DFT results

- Zr4Al3 (P6/mmm), Al on Zr's site, the 2e Zr site: r²SCAN + dilute-defect thermodynamics (remark: not checked against measurements) E_f,eff (low T, stoichiometric composition) 1.64 eV
- Al3Hf (I4/mmm), Al vacancy, the 2b Al site, D022 structure: r²SCAN + dilute-defect thermodynamics (remark: not checked against measurements) E_f,eff (low T, stoichiometric composition) 2.12 eV
- PtAl (P213), point defect Al_i: r²SCAN + dilute-defect thermodynamics (remark: not checked against measurements; a host atom left its site as it relaxed; may not be converged with the cell's size) E_f,eff (low T, stoichiometric composition) 4.80 eV
- Al2Ca (Fd-3m), Al vacancy: PBEsol + dilute-defect thermodynamics (remark: not checked against measurements) E_f,eff (low T, stoichiometric composition) 1.32 eV
- Cu3Al (Pmmn), Al vacancy, with the a axis shorter than b: r²SCAN + dilute-defect thermodynamics (remark: not checked against measurements) E_f,eff (low T, stoichiometric composition) 1.54 eV
- Al3Zr (I4/mmm), point defect V_Al, Al 4c site, D0_23 structure: r²SCAN + dilute-defect thermodynamics (remark: not checked against measurements) E_f,eff (low T, stoichiometric composition) 1.74 eV
- ZrSi2 (Cmcm), point defect Si_Zr: RPBE + dilute-defect thermodynamics (remark: not checked against measurements) E_f,eff (low T, stoichiometric composition) 1.62 eV
- HfSi2 (Cmcm), point defect Hf_Si, Wyckoff 4c site of Si, shortest interatomic distance 2.58 Å (to Si): r²SCAN + dilute-defect thermodynamics (remark: not checked against measurements) E_f,eff (low T, stoichiometric composition) 4.59 eV